First-principles data

At the r2SCAN level, tetragonal ScMn4Ga8 in I4/mmm, #139 shows a formation enthalpy of -0.3 eV per atom.
At the r²SCAN+rVV10 level, tetragonal MnZn2P2 in P-4m2, #115 shows a formation enthalpy of -0.4 eV per atom.
According to r2SCAN, orthorhombic CuSi3 in Imma, #74 has a formation enthalpy of 0.0 eV per atom.
At the r2SCAN level, tetragonal Fe2Pt5Al in P4/mmm, #123 shows a formation enthalpy of -0.5 eV per atom.
According to r2SCAN, YCu3O3 in R-3c has a formation enthalpy of -1.1 eV per atom.
At the r²SCAN+rVV10 level, orthorhombic KNa3Cd2Bi2O in Immm, #71 shows a formation enthalpy of -0.7 eV per atom.
According to r2SCAN, trigonal Ga3N2 in P3m1, #156 has a formation enthalpy of -0.5 eV per atom.
According to r2SCAN, orthorhombic BaMnSc2S5 in Amm2, #38 has a formation enthalpy of -2.0 eV per atom.